Calculated properties

KBiSTe (R3m) / PET-OMAD-S (machine-learned potential) / shear modulus (Hill average): 17.93 GPa / Young's modulus (Hill average): 44.95 GPa / elastic constant C11: 58.39 GPa / elastic constant C12: 16.40 GPa / elastic constant C13: 19.10 GPa / elastic constant C33: 47.97 GPa
CaGeS2 (Pm) / PBEsol / shear modulus (Hill average): 26.56 GPa / Young's modulus (Hill average): 67.86 GPa / Poisson's ratio (Hill average): 0.277 / longitudinal speed of sound in a polycrystal: 5.020 km/s / transverse speed of sound in a polycrystal: 2.787 km/s
CuAl2AsS2 (I-4m2) / PET-OMat-S (machine-learned potential) / shear modulus (Hill average): 36.02 GPa / Young's modulus (Hill average): 93.10 GPa / elastic constant C11: 137.1 GPa / elastic constant C12: 32.16 GPa / elastic constant C13: 58.43 GPa / elastic constant C33: 101.4 GPa
Cs2PbCl2At2 (I4/mmm) / PET-MAD-S 1.6 (machine-learned potential) / shear modulus (Hill average): 8.91 GPa / Young's modulus (Hill average): 22.03 GPa / elastic constant C11: 32.24 GPa / elastic constant C12: 8.21 GPa / elastic constant C13: 3.87 GPa / elastic constant C33: 29.53 GPa
MnNiSi4 (P4/mmm) / MACE-MPA-0 (machine-learned potential) / shear modulus (Hill average): 78.14 GPa / Young's modulus (Hill average): 201.8 GPa / elastic constant C11: 222.0 GPa / elastic constant C12: 115.7 GPa / elastic constant C13: 119.6 GPa / elastic constant C33: 314.0 GPa
CdHgZnS3 (Imm2) / Stillinger-Weber (force field) / shear modulus (Hill average): 28.13 GPa / Young's modulus (Hill average): 74.64 GPa / Poisson's ratio (Hill average): 0.327 / longitudinal speed of sound in a polycrystal: 4.384 km/s / transverse speed of sound in a polycrystal: 2.224 km/s / elastic Debye temperature: 260.6 K
NiAl7 (C2/m) / PET-OMat-S (machine-learned potential) / shear modulus (Hill average): 30.70 GPa / Young's modulus (Hill average): 83.06 GPa / Poisson's ratio (Hill average): 0.353 / longitudinal speed of sound in a polycrystal: 6.326 km/s / transverse speed of sound in a polycrystal: 3.018 km/s / elastic Debye temperature: 407.6 K
Sc6InGaN8 (R3m) / PET-OMat-S+D3(BJ) (machine-learned potential) / shear modulus (Hill average): 121.9 GPa / Young's modulus (Hill average): 303.9 GPa / elastic constant C11: 393.3 GPa / elastic constant C12: 119.6 GPa / elastic constant C13: 95.44 GPa / elastic constant C33: 392.6 GPa
TiPtCu2 (Cmcm) / SevenNet-0 (machine-learned potential) / shear modulus (Hill average): 20.78 GPa / Young's modulus (Hill average): 59.28 GPa / Poisson's ratio (Hill average): 0.426 / longitudinal speed of sound in a polycrystal: 3.827 km/s / transverse speed of sound in a polycrystal: 1.373 km/s / elastic Debye temperature: 193.0 K
Ru4PtAl5 (P4/mmm) / PET-OMat-S (machine-learned potential) / shear modulus (Hill average): 93.26 GPa / Young's modulus (Hill average): 241.0 GPa / elastic constant C11: 281.0 GPa / elastic constant C12: 157.9 GPa / elastic constant C13: 137.9 GPa / elastic constant C33: 307.2 GPa
CaIn2Si2 (P-3m1) / PET-OMAD-S (machine-learned potential) / shear modulus (Hill average): 26.96 GPa / Young's modulus (Hill average): 68.49 GPa / elastic constant C11: 99.77 GPa / elastic constant C12: 39.00 GPa / elastic constant C13: 26.75 GPa / elastic constant C33: 71.49 GPa
ScTiW (Imma) / PET-OMat-S (machine-learned potential) / shear modulus (Hill average): 27.79 GPa / Young's modulus (Hill average): 76.59 GPa / Poisson's ratio (Hill average): 0.378 / longitudinal speed of sound in a polycrystal: 4.220 km/s / transverse speed of sound in a polycrystal: 1.868 km/s / elastic Debye temperature: 234.3 K